Calculated properties

compound & symmetry & functional & formation enthalpy [eV per atom] \\
\hline
RuY3Ge2 & Pnma & DFT (PBEsol) & -0.77 \\
Zr2GeTe & P63/mmc & r2SCAN meta-GGA & -1.02 \\
SiSe & Pnma & r2SCAN+rVV10 & 0.03 \\
SmHO & F-43m & r2SCAN meta-GGA & -2.42 \\